Calculated properties

- orthorhombic MgCa$_{3}$O$_{4}$ in Cmmm, #65: LDA ε$_{∞}$ (isotropic average) 3.790, zero-frequency electronic refractive index (directional average) 1.947
- Ba4Si2Se3S5 in P1: r²SCAN ε$_{∞}$ (isotropic average) 4.697, zero-frequency electronic refractive index (directional average) 2.167